At the PBE0-D3(BJ)//ωB97X-D3(BJ) level, the gas-phase dissociative ionization e⁻ + IrHF3 → IrF3⁺ + H + 2 e⁻ (remark: not checked against measurements; includes a large, rough spin-orbit shift; a ground state's spin is unsure) shows a minimum energy thermochemically required for the reaction at 0 K of 13.18 eV.
According to B2GP-PLYP-D3(BJ)//ωB97X-D3(BJ), the Br⁺ + P + 2e⁻ channel in the electron ionization of gas-phase PBr (remark: not checked against measurements) has a minimum energy thermochemically required for the reaction at 0 K of 14.37 eV.
At the PBE0-D3(BJ)//ωB97X-D3(BJ) level, the gas-phase EI fragmentation pathway MnBr(CO)4 + e⁻ → Mn(CO)4 + Br⁺ + 2e⁻ (remark: not checked against measurements; a ground state's spin is unsure) shows a minimum energy thermochemically required for the reaction at 0 K of 14.98 eV.
According to ωB97M-V//ωB97X-D3(BJ), the reaction InClI(g) + e⁻ → InCl(g) + I⁻(g) (remark: not checked against measurements) has a minimum energy thermochemically required for the reaction at 0 K of -2.15 eV.
According to ωB97M-V//ωB97X-D3(BJ), the gas-phase ion-pair formation e⁻ + BH2(NHMe) → BH(NHMe)⁺ + H⁻ + e⁻ (remark: not checked against measurements) has a minimum energy thermochemically required for the reaction at 0 K of 10.30 eV.
At the B2GP-PLYP-D3(BJ)//ωB97X-D3(BJ) level, the reaction CH<sub>2</sub>SiH<sub>3</sub>(g) + e⁻ → SiH<sub>3</sub>CH(g) + H⁻(g) (parent molecule: silylmethyl radical) (remark: not checked against measurements) shows a minimum energy thermochemically required for the reaction at 0 K of 3.85 eV.
At the r2SCAN-D4//ωB97X-D3(BJ) level, the gas-phase ion-pair formation e⁻ + NbO(OMe) → NbO⁺ + OCH3⁻ + e⁻ (remark: not checked against measurements) shows a minimum energy thermochemically required for the reaction at 0 K of 10.16 eV.
At the PBE0-D3(BJ)//ωB97X-D3(BJ) level, the gas-phase ion-pair formation e⁻ + In(allyl)Me2 → In(allyl)Me⁺ + CH3⁻ + e⁻ (remark: not checked against measurements) shows a minimum energy thermochemically required for the reaction at 0 K of 8.50 eV.
According to ωB97M-V//ωB97X-D3(BJ), the gas-phase dissociative electron attachment e⁻ + GaCl2(dmae) → GaCl(dmae)⁻ + Cl (dmae: 2-dimethylaminoethoxo) (remark: not checked against measurements) has a minimum energy thermochemically required for the reaction at 0 K of 2.53 eV.
According to CCSD(T)//ωB97X-D3(BJ), the gas-phase ion-pair formation e⁻ + Sb(NMe2)2 → Sb(NMe2)⁺ + NMe2⁻ + e⁻ (remark: not checked against measurements) has a minimum energy thermochemically required for the reaction at 0 K of 8.38 eV.
According to PBE0-D3(BJ)//ωB97X-D3(BJ), the gas-phase dissociative electron attachment e⁻ + RhCp(CO)(SMe2) → Rh(CO)(SMe2)⁻ + Cp (remark: not checked against measurements) has a minimum energy thermochemically required for the reaction at 0 K of 2.40 eV.
According to B2GP-PLYP-D3(BJ)//ωB97X-D3(BJ), SiH<sub>3</sub>⁻ formation from Ta(SiH<sub>3</sub>)F<sub>4</sub> by gas-phase DEA with loss of neutral TaF<sub>4</sub> (remark: not checked against measurements) has a minimum energy thermochemically required for the reaction at 0 K of 1.14 eV.
At the PBE0-D3(BJ)//ωB97X-D3(BJ) level, PF<sub>3</sub>⁻ formation from Ru(PF<sub>3</sub>)<sub>4</sub> by gas-phase DEA with loss of neutral Ru(PF<sub>3</sub>)<sub>3</sub> (remark: not checked against measurements; a ground state's spin is unsure) shows a minimum energy thermochemically required for the reaction at 0 K of 2.13 eV.
According to CCSD(T)//ωB97X-D3(BJ), the reaction AlHF(g) + e⁻ → AlH(g) + F⁻(g) (remark: not checked against measurements) has a minimum energy thermochemically required for the reaction at 0 K of 1.93 eV.
According to B2GP-PLYP-D3(BJ)//ωB97X-D3(BJ), the electron-capture-induced dissociation of vapor-phase Ni(OH) into OH and Ni⁻ (remark: not checked against measurements; the double hybrid and the other functionals disagree; spin-contaminated; an electronic state is unsure) has a minimum energy thermochemically required for the reaction at 0 K of 1.55 eV.
At the CCSD(T)//ωB97X-D3(BJ) level, the gas-phase dissociative ionization e⁻ + nPrOH → CH3CH2CHOH + H⁺ + 2 e⁻ (parent molecule: 1-propanol) shows a minimum energy thermochemically required for the reaction at 0 K of 17.64 eV.
According to ωB97M-V//ωB97X-D3(BJ), the reaction AlCl(OH)(g) + e⁻ → Al(OH)(g) + Cl⁻(g) (remark: not checked against measurements) has a minimum energy thermochemically required for the reaction at 0 K of -0.75 eV.
At the PBE0-D3(BJ)//ωB97X-D3(BJ) level, the gas-phase dissociative ionization e⁻ + InCl3(NHMe2) → InCl3⁺ + HNMe2 + 2 e⁻ (remark: not checked against measurements) shows a minimum energy thermochemically required for the reaction at 0 K of 12.30 eV.
According to PBE0-D3(BJ)//ωB97X-D3(BJ), the gas-phase dissociative ionization e⁻ + W(OMe)2 → W(OMe) + OCH3⁺ (rearranged) + 2 e⁻ (remark: not checked against measurements; a ground state's spin is unsure) has a minimum energy thermochemically required for the reaction at 0 K of 12.41 eV.
At the B2GP-PLYP-D3(BJ)//ωB97X-D3(BJ) level, the gas-phase dissociative electron attachment e⁻ + ZnEtPh → ZnEt + Ph⁻ (remark: not checked against measurements) shows a minimum energy thermochemically required for the reaction at 0 K of 2.45 eV.
According to PBE0-D3(BJ)//ωB97X-D3(BJ), the gas-phase ion-pair formation e⁻ + GaMe2(CF3) → GaMe(CF3)⁺ + CH3⁻ + e⁻ (remark: not checked against measurements) has a minimum energy thermochemically required for the reaction at 0 K of 10.20 eV.
At the CCSD(T)//ωB97X-D3(BJ) level, the gas-phase dissociative electron attachment e⁻ + SnMe(OMe) → Sn(OMe)⁻ + CH3 (remark: not checked against measurements) shows a minimum energy thermochemically required for the reaction at 0 K of 1.53 eV.
At the PBE0-D3(BJ)//ωB97X-D3(BJ) level, the gas-phase ion-pair formation e⁻ + IrCp(OH2) → IrCp⁻ + H2O⁺ + e⁻ (remark: not checked against measurements; a ground state's spin is unsure) shows a minimum energy thermochemically required for the reaction at 0 K of 12.18 eV.
According to ωB97M-V//ωB97X-D3(BJ), the gas-phase dissociative ionization e⁻ + SiMe2(OEt)2 → SiMe(OEt)2⁺ + CH3 + 2 e⁻ (remark: not checked against measurements) has a minimum energy thermochemically required for the reaction at 0 K of 9.77 eV.